Calculated properties

EuCa2I6 (C2/m, monoclinic) / HSE06 / calculated electronic band gap: 3.1 eV
Cr2PdAg2S6 (C2/m, monoclinic) / r²SCAN / 3p-projected electron count per S site in the occupied bands: 4.6 / mean energy of the filled sulfur 3p states measured from the valence band edge: -3.04 eV